First-principles data

When a surface Hf atom (bonded to 4 F and 4 O; 2.2 Å below the adsorbate-free surface's top heavy atom) beside intact adsorbed HCOOH on fluorinated monoclinic HfO2(-111) surface (18.3 F/nm²) (coverage = 0.76/nm2) is calculated with r²SCAN on r²SCAN+rVV10 geometries (remark: the surface is metastable, as it has a lower form; a bond of the surface opens), the ground-state partial charge on Hf from Bader analysis is 2.73 e and the Hf Bader charge (core-hole state, incl. hole charge) is 2.92 e.